DFT results

| compound | symmetry | system | functional | result |
|---|---|---|---|---|
| monoclinic Cd₆S₅Se | #10 | Br_S (site 3 of 3), 1 in 10 | r²SCAN+D3(BJ) | substitution energy -0.07 eV |
| KNa2AsS4 | I-42m | - | r2SCAN | lattice constant a 7.136 Å; lattice constant c 8.164 Å |
| monoclinic In₂Al₂P₃As | #8 | - | PBEsol | volume 23.4 Å³/atom |
| (010) orthorhombic ZrTiPt₂Si₂ surface | #26 | 22.3 Å film | r2SCAN | mean distance to the nearest neighbour 2.509 Å; distance between the film's outermost nuclei 21.02 Å; shortest distance between two atoms 2.366 Å |
| (112̄0) trigonal MgCrF₆ surface | #149 | 4.8 Å film | HSE06 | largest spin moment on one atom 1.683 μB |
| (101) tetragonal Ir₄CuAl₅ surface | #123 | 8.8 Å film | PBEsol | calculated band gap 0.00 eV |
| K2AgAuS2 | C2/m | (010) surface, 12.6 Å film | r²SCAN+D4 | calculated band gap 2.52 eV |
| Sc₂Au₂Zn₃ | - | thin film exposing the (100) face, about 9 Å thick (on the ordered crystal's own axes) | optPBE-vdW | work function 3.86 eV |
| cubic francium astatide (FrAt) | #221 | I_At, 1 in 16 | DD-RSH-CAM | calculated widest gap near the Fermi level 4.427 eV; calculated gap between filled and empty levels 4.427 eV |
| orthorhombic Hf₂ZrNi₄Si₄ | #71 | - | vdW-DF2 | density of states within about 0.4 eV of the Fermi level 0.427 states/eV per atom |
| HfTi2C2N | I4mm | (110) surface, 6.6 Å film | SevenNet-l3i5 (machine-learned potential) | surface energy 1.67 J/m2 |
| monoclinic In₂Al₃P₂As₃ | #8 | Hg_Al (next to 1 As and 3 P), 1 in 15 | r²SCAN+D3(BJ) | substitution energy 2.29 eV |
| trigonal Ru₅Co₃ | #156 | - | PBEsol | lattice constant a 2.641 Å; lattice constant c 16.32 Å; density 11.49 g/cm³; mean distance to the nearest neighbour 2.521 Å; shortest distance between two atoms 2.423 Å |
| orthorhombic Co₅RuGe₂Si | #38 | - | HISS | density of states within about 0.4 eV of the Fermi level 0.173 states/eV per atom; spin polarisation near the Fermi level 7.88 %; largest spin moment on one atom 1.882 μB |
| Pd₄Ni | - | thin film exposing the (001) face, about 9 Å thick ({100} on the underlying cubic axes), with Li for the outermost Pd | SCAN+rVV10 | work function 3.11 eV |
| Cs2Li3I5 | C2/m | (010) surface, 7.0 Å film | HSE06 | ionization energy 5.95 eV |